Formula	Symmetry	System	Theory	Mean surface energy γ [J/m^2]	Mean surface stress (fxx + fyy)/2 (tension positive) [N/m]
MnFe3Si4	R3	(11-20) surface, ending in half a plane of Si over FeSi and, on the other side, ending in half a plane of Si over Si and MnSi	r2SCAN meta-GGA	2.09	1.2
Y2Co12P7	P-6	(10-10) surface, ending in CoP over Co and, on the other side, ending in Co over P and Y	r2SCAN meta-GGA	1.85	1.2